| crystal | symmetry | case | method | remark | result |
|---|---|---|---|---|---|
| gas-phase reaction Co(MeCp)2 + H2O → Co(MeCp)(OH) + MeCpH | - | - | transition-state theory on ωB97M(2)//PBE0-D3(BJ) | not checked against measurements; the saddle lies below the separated products; far from the other functionals; a ground state's spin is unsure; the products need a change of spin; the barrier from the reactants' complex may be much higher | log10 of the rate per molecule in s⁻¹ under 100 Pa of the co-reactant (200 °C) -15.7; log10 of the rate per molecule in s⁻¹ under 100 Pa of the co-reactant (300 °C) -12.6; log10 of the rate per molecule in s⁻¹ under 100 Pa of the co-reactant (400 °C) -10.3 |
| substitutional aluminum at the Hf site in the 180° polarization domain wall lying on (010) in Pca2_1 HfO₂ | - | with the tetragonal pattern kept and the polar layers in register, charge -1, defect at (0, 0, 0) of the non-polar parent's cell, one defect per 53 Å² of wall, wall moving with oxygen staying in its cation tetrahedron | LDA on r2SCAN+rVV10 geometries | not checked against measurements; the wall slides freely from some places; uncorrected for its images' field, which can attract the wall | highest overall climb for the wall to pass the defect (easier direction) 0.488 eV; highest overall climb for the wall to pass the defect (harder direction) 0.490 eV |
| gaseous Ni(CO)3(thf)⁻ | - | doublet, in loosely held pieces, anion of: tricarbonyl(tetrahydrofuran)nickel | ωB97X-D3(BJ) | - | zero-point energy 3.852 eV |
| monoclinic HfO₂ | - | substitutional Si impurity at the Hf site paired with a substitutional N impurity at the O site, charge -1, at a 4-fold site of O, C1 symmetry, atom: the defect's N, with 1 Si, 3 Hf and 4 O as neighbours | r²SCAN | - | single-atom (Einstein) wavenumber (stiffest axis, with all other atoms held) 716 cm-1; single-atom (Einstein) wavenumber (middle axis, with all other atoms held) 542 cm-1; single-atom (Einstein) wavenumber (softest axis, with all other atoms held) 500 cm-1 |
| wurtzite Al0.67Sc0.33N with Ga on 16.7% of the cation sites | - | (0001) film at -1% biaxial strain, one quasi-random Al24Sc16Ga8N48 cell | r²SCAN | the same calculation in r2SCAN+rVV10 missed its lab check | optical permittivity perpendicular to c 5.12; optical permittivity along c 5.34 |
| β-Si3N4(0001) with 6.0 NH2 and 6.0 NH per nm² | - | O atom (in C8H8O2Ru; bonded to C; one of 2 alike) of the adsorbed product of the step Ru(chd)(CO)3 → Ru(chd)(CO)2* + CO (chd = 1,3-cyclohexadiene), coverage 0.67 per nm² | PBEsol ΔSCF on r2SCAN+rVV10 geometries | not checked against measurements; the product may have lower forms | core-level O 1s binding-energy shift (relative to O bonded to C in gaseous Ru(chd)(CO)3) -2.46 eV |
| oxygen vacancy (V_O) in amorphous indium zinc oxide with In:Zn = 1:2 | - | 156-atom sample no. 2 | DD-PBE0 + transition-state theory with r2SCAN prefactors | a learned potential made the glass; not checked against measurements; corrected for the glass's own relaxation | activation energy of the defect's diffusivity (charge +2, 100 to 400 °C) 1.16 eV; log10 of the diffusivity's Arrhenius prefactor in cm²/s (charge +2, 100 to 400 °C) -0.5 |
| gas-phase dissociative ionization e⁻ + B(vinyl)Cl2 → B(vinyl)Cl + Cl⁺ + 2 e⁻ | - | - | B2GP-PLYP-D3(BJ)//ωB97X-D3(BJ) | not checked against measurements | thermochemical threshold energy at 0 K 18.03 eV |
| gas-phase reaction LaCp2(NEtMe) → LaCp2 + NEtMe | - | - | a collision-limit estimate on ωB97M(2)//PBE0-D3(BJ) | not checked against measurements | log10 of an upper bound on the high-pressure rate constant in s⁻¹ (200 °C) -18.3; log10 of an upper bound on the high-pressure rate constant in s⁻¹ (300 °C) -11.8; log10 of an upper bound on the high-pressure rate constant in s⁻¹ (400 °C) -7.2 |
| Si(100)-2×1 surface saturated with H–Si–Si–OH dimers, all oriented the same way within a row | - | Cl atom (in BCl2; bonded to B; one of 2 alike) of reacted BCl3 (split into BCl2HO (with OH from the slab, with no bond to the surface) and Cl (on Si)), coverage 0.85 per nm² | HSE06 ΔSCF on r2SCAN+rVV10 geometries | its lab check passed, but had no case like this; other products may be lower | core-level Cl 2p3/2 binding energy (from the vacuum level of the adsorbate-free surface, calibrated to one measured line) 204.58 eV |
| monoclinic ZrO2 | P21/c | Co on Zr's site, with the pure elements as reservoirs | HSE06 | a hybrid suits this metal reservoir poorly; not checked against measurements | formation energy with Fermi level in mid gap 7.57 eV; most stable charge with Fermi level in mid gap -2 e; formation energy with Fermi level at valence band top (charge +3) 7.38 eV; formation energy with Fermi level at valence band top (charge +2) 7.87 eV; formation energy with Fermi level at valence band top (charge -1) 10.75 eV; formation energy with Fermi level at valence band top (charge -2) 12.83 eV |
| thermal ALD of Mo3Si on Si-terminated Mo3Si(110) from MoH2Cp2, then Si2Cl6, then H2 | - | doses: 10 Pa for 2 s then 100 Pa for 10 s then 100 Pa for 10 s, with 5 s purges | a mean-field microkinetic model on r2SCAN+rVV10//rev-vdW-DF2 (worse than guessing on published processes) | this model missed its lab check; growth from the precursor alone may be false; the model has no sink for the precursor's carbon, so any that stays limits growth; no growth of Mo3Si, with solid SiC favoured; that may be false, as this functional puts deposition too far uphill | net Mo growth per cycle (100 °C) 0.00 atoms/nm²; net Si growth per cycle (100 °C) 0.00 atoms/nm²; net Mo growth per cycle (200 °C) 0.00 atoms/nm²; net Si growth per cycle (200 °C) 0.00 atoms/nm²; net Mo growth per cycle (300 °C) 0.00 atoms/nm²; net Si growth per cycle (300 °C) 0.00 atoms/nm² |
| the reaction CH3NH* → CH3N* + H* on Ni(111) | - | - | rev-vdW-DF2 | - | N-H distance in the transition state (breaking bond) 1.32 Å; magnitude of the transition state's imaginary frequency (rigid slab) 966 cm-1; net Bader charge on the adsorbate in the transition state -0.45 e; zero-point correction to the forward barrier -0.20 eV |
| amorphous phase of In-Ga-Zn-O with 1:1:4 cation stoichiometry | - | Zn atom (bonded to 4 O at 1.92 to 2.09 Å), defect-free, quenched sample 1 | LAK on r2SCAN geometries | such values missed their lab check; a learned potential made the glass | quadrupole coupling C_Q of ⁶⁷Zn 20.4 MHz |
| single gas-phase pair of neutral Xe and La atoms | - | lowest electronic state found, spin-unrestricted | scalar-relativistic MP2 | unlike r2SCAN's | net number of unpaired spins (3.75 Å apart) 1 |
| an isolated pair of neutral Mg and Ni atoms | - | lowest electronic state found, the interaction energy over the bare nuclei's repulsion | scalar-relativistic r2SCAN | not checked against measurements | screening function (0.15 Å apart) 0.350; screening function (0.2 Å apart) 0.267; screening function (0.25 Å apart) 0.212; screening function (0.3 Å apart) 0.168; screening function (0.35 Å apart) 0.132; screening function (0.4 Å apart) 0.104 |
| clean W(110) surface | - | inhibitor layer of phenol (bound by phenol → C6H5O* + ½ H2), 1.48 nm² cell, 0.7 molecules per nm² | r2SCAN+rVV10 | - | fraction of the surface covered by the molecules' van der Waals spheres 0.25; diameter of the widest opening 8.3 Å; mean height of the molecules' top atoms above the surface 2.8 Å |
| hexagonal SiC | P6₃mc | Al_C substitutional defect at a (0001) double Shockley SF (DSSF) with (6,2) stacking, 4H polytype, Zhdanov numbers counted towards the Si face, charge -1, relative to its cubic site in the bulk on the polar fault's lower-energy side | PBEsol on rescaled r2SCAN geometries (VASP) | not checked against measurements; uncertain by about 0.01 eV from the potential step across the fault | site energy (0.9 Å from the fault's middle towards the cation face, in cubic stacking) 0.063 eV; site energy (1.6 Å from the fault's middle towards the anion face, in cubic stacking) 0.129 eV; site energy (3.5 Å from the fault's middle towards the cation face, in cubic stacking) 0.025 eV |
| Ca/Si co-substituted wurtzite AlN with cation-site fractions of 8.33% Ca and 8.33% Si | - | (0001) film at +2% biaxial strain, one quasi-random Al40Ca4Si4N48 cell, lowest unconstrained path found for polarization reversal in 48 formula units | r²SCAN | not checked against measurements | switching barrier 71.0 meV per formula unit |
| reaction Ta((CH3)3CN)(N(CH3)2)3* → Ta(N(CH3)2)3* + (CH3)3CN* on Si-terminated TaSi2(10-12) | - | - | optB88-vdW//rev-vdW-DF2 | the same calculation in rev-vdW-DF2 missed its lab check | activation barrier from the adsorbed reactant 1.22 eV; energy of the transition state relative to the gas-phase reactant -1.19 eV |
| SiH4 adsorbed on Sc/Si-terminated ScSi(010) (axes c < a < b) | - | - | rev-vdW-DF2 | - | zero-point energy change on adsorption -0.01 eV; net Bader charge on the adsorbate -0.95 e; work function change on adsorption (one adsorbate per 1.16 nm²) 0.86 eV; highest harmonic wavenumber of the adsorbate 2076 cm-1 |
| hexagonal Al₂Pt₃Sr | P6/mmm | r2SCAN structure | HSE06 | - | ballistic conductance per area (across the (0001) plane) 0.739 ×10¹⁵ S/m²; ballistic conductance per area (across the (10-10) plane) 0.247 ×10¹⁵ S/m²; ballistic conductance per area (across the (11-20) plane) 0.260 ×10¹⁵ S/m²; ballistic conductance per area (across the (10-11) plane) 0.623 ×10¹⁵ S/m² |
| SF₄/α-cristobalite SiO₂(101), surface groups: 2.4 OSiMe3 nm⁻² + 2.4 OH nm⁻² | - | coverage 0.61 per nm², intact | ωB97M-V//r2SCAN+rVV10 | not checked against measurements; distant slab atoms move, so it may depend on the cell's size; one of several forms of this termination; at best metastable, as a reacted form is lower in r2SCAN+rVV10 | adsorption energy (negative if bound) -0.50 eV |
| gaseous LaMe3 | - | name: trimethyllanthanum | ωB97M-V//ωB97X-D3(BJ) | not checked against measurements | vertical ionization energy 8.21 eV; adiabatic ionization energy 7.32 eV; vertical electron affinity 0.53 eV; adiabatic electron affinity 0.58 eV; anion vertical detachment energy 0.64 eV |
| the gas-phase reaction AlH(CH3)2 → Al(CH3) + CH4 | - | - | transition-state theory on ωB97M(2)//PBE0-D3(BJ) with Lindemann falloff | the same calculation in ωB97M-V missed its lab check on main-group rates | log10 of the rate constant in s⁻¹ (300 °C, in 100 Pa of N2) -16.1 |
| cyclo[CH(SiI₃)CHCHCHCH]* -> (Cp)* + SiI₃* on Si-terminated NbSi₂(101̄2) | - | - | optB88-vdW//rev-vdW-DF2 | the same calculation in rev-vdW-DF2 missed its lab check | activation barrier from the adsorbed reactant 0.75 eV; energy of the transition state relative to the gas-phase reactant -0.78 eV |
| bare Mo(110) surface | - | ordered monolayer of the phosphonic acid C11H25O3P (R-PO(OH)2 → RPO3H* + ½ H2, R = undecyl), 4.77 molecules per nm², 1 per cell | BEEF-vdW on rev-vdW-DF2 geometries | not checked against measurements | reaction energy per molecule (from the uncoated surface and the gas, negative if favourable) -2.99 eV; work function of the uncoated surface 4.79 eV |
| aqueous equilibrium [Cu(C2H5O7P2)(H2O)4]⁻ ⇌ [Cu(C2H5O7P2)(OH)(H2O)2]²⁻ + H2O + H⁺ | - | ligand, in any protonation state: 1-hydroxyethane-1,1-diphosphonate | LC-ωPBE-D3(BJ)/SMD//B3LYP-D4 with no outer waters and a literature proton hydration energy | the same calculation in ωB97M-V/SMD missed its lab check; the method's mean absolute error on like measurements is 4.1 log units | pKa at 25 °C 5.4 |
| cubic BN | - | substitutional Na impurity at the B site | DD-RSH-CAM | this charge state isn't settled | distance from the Na atom to its nearest neighbour, N (charge +2) 1.92 Å; displacement of the Na atom from the lattice site (charge +2) 0.01 Å; distance from the Na atom to its nearest neighbour, N (charge +1) 1.89 Å; displacement of the Na atom from the lattice site (charge +1) 0.08 Å; distance from the Na atom to its nearest neighbour, N (charge 0) 1.87 Å; displacement of the Na atom from the lattice site (charge 0) 0.16 Å |
| free-standing brookite TiO₂ nanosheet with (100) faces and 6 cation layers | - | indexed on a 9.2 × 5.4 × 5.1 Å cell, with 1 × (O replaced by 2 F) on each face per 28 Å² cell | r2SCAN+rVV10 | not checked against measurements; these methods wrongly put other TiO2 phases below rutile | energy relative to the bulk rutile (P42/mnm) phase and free HF and H2O at 0 K 70.8 meV per cation; energy of the crystal that it was cut from relative to the bulk rutile (P42/mnm) phase -15.8 meV per cation |
| the reaction SiCl2I2* → SiClI2* + Cl* on Ni-terminated δ-Ni2Si(100) (axes b < a < c) | - | - | harmonic transition-state theory on rev-vdW-DF2 | this method missed its lab check on barriers; the saddle is mainly another motion than the bond's breaking | log10 of the forward rate constant in s⁻¹ (200 °C) 9.9; log10 of the forward rate constant in s⁻¹ (300 °C) 10.4; log10 of the forward rate constant in s⁻¹ (400 °C) 10.8; log10 of the reaction probability per collision from the gas (300 °C) 0.0 |
| C | Fd-3m | O on C's site, charge +2 | PBEsol (partly with r2SCAN force constants) + T-matrix | not checked against measurements; from a small supercell, whose images affect the defect strongly | resonant phonon-scattering frequency 8.2 THz |